First-principles data

With GGA-PBE, we obtain for the Co₄ZrCaSi₄(010) surface (space group C2/m) (7.6 Å thick film) an electronic density of states near the Fermi level (within about 0.2 eV) of 0.677 states/eV per atom.

Calculations on a 2D slab of SnPbSe₂Te (space group R3m) (1-layer) with r²SCAN+rVV10+SOC yield an electronic density of states near the Fermi level (within about 0.2 eV) of 0.427 states/eV per atom.

With GGA-PBE, we obtain for the TiHfN₂(110) surface (space group P4/mmm) (6.5 Å thick film) an electronic density of states near the Fermi level (within about 0.2 eV) of 0.421 states/eV per atom.

Calculations on the CsCl-type AgLi(110) surface (space group Pm-3m) (4.4 Å thick film) with DFT-LDA yield an electronic density of states near the Fermi level (within about 0.2 eV) of 0.315 states/eV per atom.